DFT results

- clean (0001) surface of ruthenium, surface Ru atom (bonded to H and 9 Ru, and to C of the adsorbate; 0.1 Å above the adsorbate-free surface's top heavy atom) beside reacted Hf(MeCp)2Me(OMe) (split into C13H17HfO (on Ru) and CH3 (on Ru)), 0.63 nm⁻² coverage: PBEsol ΔSCF on r2SCAN+rVV10 geometries (remark: its lab check passed, but had no case like this; other products may be lower) core-level Ru 3d5/2 binding energy (from the Fermi level, calibrated to one measured line) 279.71 eV, core-level Ru 3d5/2 binding-energy shift (relative to the substrate's own line) -0.29 eV